Computed values

r2SCAN+rVV10 with HSE06 band edges run on Tm(101̄0) [P6₃/mmc] deposited on SiO₂(101̄0) [P3₂21] (remark: this method failed a lab check: a barrier's change between two metals on one substrate; 4f levels left out) finished: n-type Schottky barrier height = 1.76 eV, p-type Schottky barrier height = 6.11 eV
DFT (r2SCAN) run on Sb substituting for Si at the Ti₅Si₃(0001)/Si(111) interface, 1.95×10¹⁴ per cm² (remark: a lone dopant may differ; an idealized interface; this method failed its lab check) finished: n-type Schottky barrier height = 0.30 eV, φ_B,p = 0.48 eV
r2SCAN+rVV10 with HSE06 band edges run on FeB(210) [Pnma] deposited on LiF(100) [Fm3̄m] (remark: this method failed a lab check: a barrier's change between two metals on one substrate) finished: n-type Schottky barrier height = 6.81 eV, p-type Schottky barrier height = 5.04 eV
r2SCAN with HSE06 band edges run on GdSi2 on Si(110), with segregated S (remark: this method failed its lab check; 4f levels left out) finished: n-type Schottky barrier height = 0.73 eV, p-type Schottky barrier height = 0.39 eV